Calculated properties

formula & case & method & remark & total net Bader charge summed over the adsorbate atoms [e] & adsorption-induced work function shift Δφ [eV] & ω$_{max}$ of the adsorbate (harmonic) [cm^-1] \\
\hline
AlCl3/Al3Ta(110) (Al termination, CH3 precoverage 8.6 nm⁻²) & cell cross-section 1.4 nm^2 & rev-vdW-DF2 & an adsorbed state may be short-lived; the layer has a lower arrangement that the search missed & -0.04 & 0.94 & 548 \\